{"compound": "H at an O vacancy site in amorphous In Ga oxide with In and Ga in the atomic ratio 1:5", "method": "HISS", "remark": "a learned potential made the glass; not checked against measurements; some of its traps are shallow in r2SCAN, and may ionise in a larger cell", "standard deviation of the ε(+1/-1) transition level across defect sites [eV]": 0.31, "standard deviation among sites of the charge-state transition level (+1/-1), after any energetically downhill hop in either charge state [eV]": 0.33}
{"compound": "O-site vacancy in amorphous quaternary In–Ga–Zn–O, In:Ga:Zn = 4:1:1", "method": "HSE06", "remark": "a learned potential made the glass; not checked against measurements; the RPA puts such levels lower in energy; leaves out sites that trap nothing; some of its traps are shallow in r2SCAN, and may ionise in a larger cell", "standard deviation of the ε(+2/0) transition level across defect sites [eV]": 0.32, "standard deviation among sites of the charge-state transition level (+2/0), after any energetically downhill hop in either charge state [eV]": 0.31, "SD over sites of the +2/0 charge transition level, without a site change between charge states [eV]": 0.31}
{"compound": "N_O defect in a-In-Zn-O (In/Zn = 2/1)", "method": "HSE06 (relaxed in HSE06)", "remark": "a learned potential made the glass; not checked against measurements, and a related check on crystals missed", "standard deviation of the ε(+1/-1) transition level across defect sites [eV]": 0.26, "standard deviation of the ε(+1/0) transition level across defect sites [eV]": 0.47, "standard deviation of the ε(0/-1) transition level across defect sites [eV]": 0.28, "intersite standard deviation of the height of the (+1/-1) level above the top of the valence band [eV]": 0.25, "intersite standard deviation of the height of the (+1/0) level above the top of the valence band [eV]": 0.46, "intersite standard deviation of the height of the (0/-1) level above the top of the valence band [eV]": 0.28}
{"compound": "interstitial hydrogen in amorphous indium gallium zinc oxide (In:Ga:Zn = 10:1:1)", "method": "DD-PBE0", "remark": "a learned potential made the glass; not checked against measurements; some of its traps are shallow in r2SCAN, and may ionise in a larger cell", "standard deviation of the ε(+1/-1) transition level across defect sites [eV]": 0.26, "standard deviation among sites of the charge-state transition level (+1/-1), after any energetically downhill hop in either charge state [eV]": 0.24}
{"compound": "O vacancy occupied by two H in amorphous InGaZnO₄", "method": "r2SCAN", "remark": "a learned potential made the glass; not checked against measurements; the RPA puts such levels lower in energy; some of its traps are shallow in r2SCAN, and may ionise in a larger cell", "standard deviation of the ε(+2/0) transition level across defect sites [eV]": 0.22, "standard deviation among sites of the charge-state transition level (+2/0), after any energetically downhill hop in either charge state [eV]": 0.28}
{"compound": "an O vacancy in amorphous In-Zn oxide (In:Zn = 1:1)", "method": "HISS", "remark": "a learned potential made the glass; not checked against measurements; leaves out sites that trap nothing; some of its traps are shallow in r2SCAN, and may ionise in a larger cell", "standard deviation of the ε(+2/0) transition level across defect sites [eV]": 0.43, "standard deviation among sites of the charge-state transition level (+2/0), after any energetically downhill hop in either charge state [eV]": 0.37, "SD over sites of the +2/0 charge transition level, without a site change between charge states [eV]": 0.31}
{"compound": "F_O defect in a-Ga-Zn-O (Ga/Zn = 1/5)", "method": "HSE06", "remark": "a learned potential made the glass; not checked against measurements; some of its traps are shallow in r2SCAN, and may ionise in a larger cell", "standard deviation of the ε(+1/-1) transition level across defect sites [eV]": 0.25}
{"compound": "chlorine substituting for oxygen in amorphous indium gallium zinc oxide (In:Ga:Zn = 1:3:2)", "method": "HSE06", "remark": "a learned potential made the glass; not checked against measurements; some of its traps are shallow in r2SCAN, and may ionise in a larger cell", "standard deviation of the ε(+1/-1) transition level across defect sites [eV]": 0.29}
{"compound": "an O vacancy holding one H in amorphous In-Ga-Zn oxide (In:Ga:Zn = 3:2:1)", "method": "HISS", "remark": "a learned potential made the glass; not checked against measurements; leaves out sites that trap nothing; some of its traps are shallow in r2SCAN, and may ionise in a larger cell", "standard deviation of the ε(+1/-1) transition level across defect sites [eV]": 0.17, "standard deviation among sites of the charge-state transition level (+1/-1), after any energetically downhill hop in either charge state [eV]": 0.17}
{"compound": "one H atom captured in an O vacancy in a-InGaZnO_x (In:Ga:Zn = 1:1:2)", "method": "HISS", "remark": "a learned potential made the glass; not checked against measurements; some of its traps are shallow in r2SCAN, and may ionise in a larger cell", "standard deviation of the ε(+1/-1) transition level across defect sites [eV]": 0.29, "standard deviation among sites of the charge-state transition level (+1/-1), after any energetically downhill hop in either charge state [eV]": 0.31}
{"compound": "interstitial H in amorphous In-Ga-Zn oxide (In:Ga:Zn = 2:2:1)", "method": "r2SCAN", "remark": "a learned potential made the glass; not checked against measurements; the RPA puts such levels lower in energy", "σ[ε(+1/-1)] over sites (q = -1: hydride only) [eV]": 0.24}
{"compound": "O vacancy holding two H in amorphous In-Ga-Zn oxide (In:Ga:Zn = 2:1:3)", "method": "HSE06", "remark": "a learned potential made the glass; not checked against measurements; the RPA puts such levels lower in energy", "standard deviation of the ε(+2/0) transition level across defect sites [eV]": 0.18, "standard deviation among sites of the charge-state transition level (+2/0), after any energetically downhill hop in either charge state [eV]": 0.20}
{"compound": "fluorine substituting for oxygen in amorphous indium gallium zinc oxide (In:Ga:Zn = 1:2:1)", "method": "HISS", "remark": "a learned potential made the glass; not checked against measurements; some of its traps are shallow in r2SCAN, and may ionise in a larger cell", "standard deviation of the ε(+1/-1) transition level across defect sites [eV]": 0.25}
{"compound": "one H atom captured in an O vacancy in a-InGaZnO_x (In:Ga:Zn = 2:3:1)", "method": "HISS", "remark": "a learned potential made the glass; not checked against measurements; some of its traps are shallow in r2SCAN, and may ionise in a larger cell", "standard deviation of the ε(+1/-1) transition level across defect sites [eV]": 0.27, "standard deviation among sites of the charge-state transition level (+1/-1), after any energetically downhill hop in either charge state [eV]": 0.24}
{"compound": "H at an O vacancy site in amorphous In Ga oxide with In and Ga in the atomic ratio 1:2", "method": "r2SCAN", "remark": "a learned potential made the glass; not checked against measurements; the RPA puts such levels lower in energy; some of its traps are shallow in r2SCAN, and may ionise in a larger cell", "standard deviation of the ε(+1/-1) transition level across defect sites [eV]": 0.29, "standard deviation among sites of the charge-state transition level (+1/-1), after any energetically downhill hop in either charge state [eV]": 0.27}
{"compound": "F on O's site in amorphous In2O3", "method": "HISS", "remark": "a learned potential made the glass; not checked against measurements; some sites trap no further electrons; some of its traps are shallow in r2SCAN, and may ionise in a larger cell", "standard deviation of the ε(+1/-1) transition level across defect sites [eV]": 0.46}